DFT results

| compound | space group | case | method | DOS within ~0.4 eV of EF [states/eV per atom] |
|---|---|---|---|---|
| Ca3Au8Si3 | P-1 | neutral antisite Si on the Au sublattice (site 4 of 4), supercell of 28 atoms | vdW-DF-C09 | 0.348 |
| TiRu2Si | Fm-3m | - | LDA | 0.070 |